Computed values

Task: estimate the r2SCAN result for monoclinic Na2BaMo2O8 (sodium barium molybdenum oxide) (space group C2/c, monoclinic).
Answer: V/N 15.4 Å³/atom

Task: estimate the r2SCAN+rVV10 result for rhombohedral GaGeAsSe (space group R3m, rhombohedral).
Answer: V/N 24.4 Å³/atom